Fe-Co-Ni compound FeCo2Ni9 (space group P4/mmm), at 8 GPa by DFT-LDA → magnetic moment per atom 0.94 μB/atom
Al8N2P4SbAs (space group Amm2), -1.5% uniaxial strain along [001] by r2SCAN meta-GGA → longest P–X distance (X = first-shell neighbor) 2.367 Å, avg. transverse strain εT 0.507 %
cadmium tin telluride (Cd3SnTe4) (space group Pm-3m), +0.75% shear strain between [110] and [001] by DFT (PBEsol) → density of states within about 0.2 eV of the Fermi energy 0.209 states/eV per atom, E_strain 0.068 meV atom⁻¹, shearing stress 0.147 GPa
C4H10N4O2 (space group P-1) by r2SCAN+D3(BJ) (remark: doubtful: the cell isn't fully relaxed) → conduction-band effective mass 1.18 m₀
FeCo4Pt (space group F-43m) by MACE-MPA-0 (machine-learned potential) → average volume per atom 12.2 Å3/atom
Fe-Pd compound FePd7 (space group Fm-3m), +2.25% biaxial strain in the (110) plane, other dimensions held by MEAM (force field) → E_strain 17.28 meV atom⁻¹, mean in-plane stress (negative in compression) 7.935 GPa
HfSn2PtS8 (space group P3m1), +3.6% biaxial strain in the (0001) plane by B1WC → theoretical energy band gap 1.46 eV
Ba1 Ge3 S4 (space group Cmmm) by DFT (PBEsol) → formation energy -0.63 eV atom⁻¹
Ge8SiC7 (space group P3m1), +1.6% biaxial strain in the (0001) plane, other dimensions held by GFN1-xTB (tight binding) (remark: doubtful: it relaxed to a cell whose proportions differ from the given one's by over 8%) → density of states within about 0.4 eV of the Fermi energy 0.257 states/eV per atom, E_strain 7.100 meV atom⁻¹, mean in-plane stress (negative in compression) 4.907 GPa
Pt2Ni3Al5 (space group P2/m), +1.2% uniaxial strain along [001] by DFT (PBEsol) → density of states within about 0.2 eV of the Fermi energy 0.355 states/eV per atom, E_strain 0.752 meV atom⁻¹, uniaxial tensile stress (negative in compression) 1.376 GPa
antimony trisulfide, 2D sheet by r2SCAN meta-GGA (remark: doubtful: the cells may differ in a second way, such as a distortion that only some of them made, so their differences needn't come from the stated change) → z_max − z_min of the atomic positions 6.830 Å, length of lattice vector b 9.290 Å
ST12 germanium, +3% biaxial strain in the (100) plane, other dimensions held by TASK → theoretical energy band gap 0.77 eV